DFT results

Ruddlesden-Popper Ba2SnO4, stress-free, space group I4/mmm, the ideal Ruddlesden-Popper cell's axes a ≤ b, single domain at 0 K and fixed strain by PBEsol → static dielectric constant ε_0 in the a direction 22.9, zero-frequency dielectric constant for E ∥ b 22.9, static ε_r along c 14.1
Ruddlesden-Popper Ca2TiO4, stress-free, space group Pbca, the ideal Ruddlesden-Popper cell's axes a ≤ b, single domain at 0 K and fixed strain by r2SCAN+rVV10 with PBEsol's Born charges and ε∞ (remark: this method missed its lab check) → static dielectric constant ε_0 in the a direction 73.4, zero-frequency dielectric constant for E ∥ b 73.4, static ε_r along c 18.1
perovskite compound SrSnO3, single-domain (001) film, +3% biaxial epitaxial strain, Pnma, a_pc ≤ b_pc, at 0 K and constant strain by r2SCAN+rVV10 with its own Born charges and ε∞ (remark: not checked against measurements) → static dielectric constant ε_0 in the a direction 19.0, zero-frequency dielectric constant for E ∥ b 19.0, static ε_r along c 14.2
Sr2HfO4 in the Ruddlesden-Popper structure, stress-free, space group P42/ncm, the ideal Ruddlesden-Popper cell's axes a ≤ b, single domain at 0 K and fixed strain by r2SCAN+rVV10 with PBEsol's Born charges and ε∞ → static dielectric constant ε_0 in the a direction 22.3, zero-frequency dielectric constant for E ∥ b 22.3, static ε_r along c 14.0
perovskite compound BaTiO3, zero-stress R3m structure, a_pc ≤ b_pc ≤ c_pc, single domain, fixed strain, T = 0 K by LDA (remark: the same calculation in r2SCAN+rVV10 missed its lab check; the cell is polar, so this may be a frozen ferroelectric's response) → static dielectric constant ε_0 in the a direction 88.7, zero-frequency dielectric constant for E ∥ b 88.7, static ε_r along c 91.2
rutile-structured TiO2 with 2 scandium substituted for titanium and 1 missing oxygen atom per 8 formula units, (110)-oriented film constrained to the SnO2 lattice, most stable arrangement tested, Cm phase, ideal rutile frame with a ≤ b, single-domain state at fixed strain and 0 K by r2SCAN+rVV10 with its own Born charges and ε∞ (remark: this method missed its lab check; for one orientation of the dopants; the cell is polar, so this may be a frozen ferroelectric's response; undoped rutile TiO2 comes out much too soft) → static dielectric constant ε_0 in the a direction 50.6, zero-frequency dielectric constant for E ∥ b 53.4, static ε_r along c 67.9
Pb-alloyed RP Sr3Ti2O7 (1 Sr → Pb per 2 f.u.), stress-free, space group P1, the ideal Ruddlesden-Popper cell's axes a ≤ b, single domain at 0 K and fixed strain by r2SCAN+rVV10 with its own Born charges and ε∞ (remark: this method missed its lab check; the cell is polar, so this may be a frozen ferroelectric's response) → static dielectric constant ε_0 in the a direction 181, zero-frequency dielectric constant for E ∥ b 117, static ε_r along c 42.6
perovskite GdAlO3, stress-free, space group Pnma, pseudocubic axes a ≤ b ≤ c, single domain at 0 K and fixed strain by PBEsol → static dielectric constant ε_0 in the a direction 16.8, zero-frequency dielectric constant for E ∥ b 17.8, static ε_r along c 17.8
Sr2TiO4 in the Ruddlesden-Popper structure, stress-free, space group I4/mmm, the ideal Ruddlesden-Popper cell's axes a ≤ b, single domain at 0 K and fixed strain by r2SCAN+rVV10 with its own Born charges and ε∞ (remark: this method missed its lab check) → static dielectric constant ε_0 in the a direction 67.1, zero-frequency dielectric constant for E ∥ b 67.1, static ε_r along c 18.2
Ca3Zr2O7 in the Ruddlesden-Popper structure, stress-free, space group Cmc21, the ideal Ruddlesden-Popper cell's axes a ≤ b, single domain at 0 K and fixed strain by LDA (remark: not checked against measurements) → static dielectric constant ε_0 in the a direction 24.5, zero-frequency dielectric constant for E ∥ b 24.5, static ε_r along c 21.5
r-SnO2 (rutile phase), stress-free, space group P42/mnm, the ideal rutile cell's axes a ≤ b, single domain at 0 K and fixed strain by r2SCAN+rVV10 with its own Born charges and ε∞ (remark: this method missed its lab check) → static dielectric constant ε_0 in the a direction 13.1, zero-frequency dielectric constant for E ∥ b 13.1, static ε_r along c 8.81